Task: estimate the binary-encounter-Bethe (BEB) theory on G0W0 levels//ωB97X-D3(BJ) result for gaseous Nb(iPr)F4 (name: tetrafluoro(isopropyl)niobium) (remark: not checked against measurements).
Answer: total electron-impact ionization cross section at 100 eV 16.9 Å², total electron-impact ionization cross section at 200 eV 14.6 Å², total electron-impact ionization cross section at 500 eV 9.17 Å² and total electron-impact ionization cross section at 1000 eV 5.72 Å²

Task: estimate the PBEsol ΔSCF on HSE06 geometries result for an Al atom (bonded to 5 O at 1.78 to 1.89 Å; 1.7 Å from the defect's centre; 4.2 Å into the amorphous Al2O3 from the interface at the Ga face (0001) of Al0.25Ga0.75N) at an O vacancy (charge +2; 2.7 Å into the amorphous Al2O3 from the interface at the Ga face (0001) of Al0.25Ga0.75N) in a stack of Al2O3/Al0.25Ga0.75N(0001) interface (remark: atoms' shifts narrowly missed their lab check; one small model of the interface; the glass has partly ordered; the frozen core made Al's shifts 12% off in test molecules).
Answer: core-level Al 2p binding-energy shift (relative to the same atom without the defect) 1.38 eV, initial-state part of the Al 2p shift (relative to the same atom without the defect) 1.37 eV and final-state (screening) part of the Al 2p shift (relative to the same atom without the defect) 0.01 eV